Calculated properties

| formula | space group | system | theory | remark | result |
|---|---|---|---|---|---|
| monoclinic LaYTaNbO8 | P2 | (001) in-plane biaxial strain of +1.5%, no out-of-plane cell relaxation | DFT-PBE | - | hole mass (harmonic mean over directions) 1.896 m_e; energy relative to the unstrained cell 5.228 meV/atom; mean in-plane stress, positive in tension 4.031 GPa |
| Sn3Ge3N8 | Pm | -3% biaxial strain in the (001) plane | DFT-PBEsol | doubtful | hole mass (harmonic mean over directions) 1.929 m_e |
| orthorhombic Sc2InN3 | Immm | under uniaxial strain of -2.4% in the [100] direction | AM05 | - | hole mass (harmonic mean over directions) 0.555 m_e |
| Zr2N2O | P1 | -4.5% uniaxial strain along [001] | DFT-PBEsol | doubtful | hole mass (harmonic mean over directions) 0.899 m_e |